Simulation summary

Compound & Symmetry & Functional & net magnetic moment μ [μB/atom] \\
\hline
LaNb4S8 & C2/m & DFT-r2SCAN & 0.00 \\